Simulation summary

With r2SCAN meta-GGA, we obtain for tetragonal YGa₂ [I4₁/amd] an average net Bader charge per Y atom of 1.65 e and an average net Bader charge per Ga atom of -0.82 e.

Calculations on trigonal InVF₆ [P-31c] with r2SCAN+U yield an average net Bader charge per In atom of 2.25 e, an average net Bader charge per V atom of 2.16 e and an average net Bader charge per F atom of -0.73 e.

Calculations on trigonal MgPt₂O₆ [P-31m] with r2SCAN meta-GGA yield an average net Bader charge per Mg atom of 1.78 e, an average net Bader charge per Pt atom of 1.81 e and an average net Bader charge per O atom of -0.90 e.

With r2SCAN meta-GGA, we obtain for trigonal ScAlWO₆ [P-31c] an average net Bader charge per Sc atom of 2.21 e, an average net Bader charge per Al atom of 2.59 e, an average net Bader charge per W atom of 3.17 e and an average net Bader charge per O atom of -1.33 e.

With r2SCAN meta-GGA, we obtain for orthorhombic La₂AgZn [Pmm2] an average net Bader charge per La atom of 1.16 e, an average net Bader charge per Ag atom of -1.27 e and an average net Bader charge per Zn atom of -1.06 e.

With r2SCAN meta-GGA, we obtain for orthorhombic Y₂ZnSnGe [Pmmn] an average net Bader charge per Y atom of 1.65 e, an average net Bader charge per Zn atom of -0.26 e, an average net Bader charge per Sn atom of -1.26 e and an average net Bader charge per Ge atom of -1.79 e.

With r2SCAN+rVV10, we obtain for K2Cu2HfTe4 [C222] an average net Bader charge per K atom of 0.81 e, an average net Bader charge per Cu atom of 0.12 e, an average net Bader charge per Hf atom of 1.68 e and an average net Bader charge per Te atom of -0.89 e.

Calculations on Ta4NbMo3 [Pmmm] with r2SCAN meta-GGA yield an average net Bader charge per Ta atom of 0.41 e, an average net Bader charge per Nb atom of 0.18 e and an average net Bader charge per Mo atom of -0.60 e.

With r2SCAN meta-GGA, we obtain for rhombohedral Ba₂Pt₆SiB [R-3m] an average net Bader charge per Ba atom of 1.33 e, an average net Bader charge per Pt atom of -0.63 e, an average net Bader charge per Si atom of 0.97 e and an average net Bader charge per B atom of 0.12 e.

Calculations on tetragonal Zr₉Co₂P₄ [P4/mbm] with r2SCAN meta-GGA yield an average net Bader charge per Zr atom of 1.06 e, an average net Bader charge per Co atom of -1.08 e and an average net Bader charge per P atom of -1.86 e.

With r2SCAN+U, we obtain for YCd2NpO6 [R3] an average net Bader charge per Y atom of 2.26 e, an average net Bader charge per Cd atom of 1.29 e, an average net Bader charge per Np atom of 2.71 e and an average net Bader charge per O atom of -1.26 e.

With r2SCAN+rVV10, we obtain for triclinic C₁₄H₁₁Cl₂NO [P-1] an average net Bader charge per C atom of 0.13 e, an average net Bader charge per H atom of 0.11 e, an average net Bader charge per O atom of -1.21 e, an average net Bader charge per N atom of -1.30 e and an average net Bader charge per Cl atom of -0.26 e.

With r2SCAN+rVV10, we obtain for orthorhombic BaMgSnS₄ [Fdd2] an average net Bader charge per Ba atom of 1.54 e, an average net Bader charge per Mg atom of 1.68 e, an average net Bader charge per Sn atom of 1.59 e and an average net Bader charge per S atom of -1.20 e.

With r2SCAN meta-GGA, we obtain for monoclinic CaAu₃Si₂ [C2/m] an average net Bader charge per Ca atom of 1.46 e, an average net Bader charge per Au atom of -0.84 e and an average net Bader charge per Si atom of 0.53 e.

With r2SCAN+rVV10, we obtain for monoclinic La₆NSe₃S₂ [C2/m] an average net Bader charge per La atom of 1.56 e, an average net Bader charge per N atom of -1.91 e, an average net Bader charge per Se atom of -1.42 e and an average net Bader charge per S atom of -1.59 e.

Calculations on monoclinic Ba₂GeSi [P2₁/m] with r2SCAN meta-GGA yield an average net Bader charge per Ba atom of 1.13 e, an average net Bader charge per Ge atom of -1.17 e and an average net Bader charge per Si atom of -1.08 e.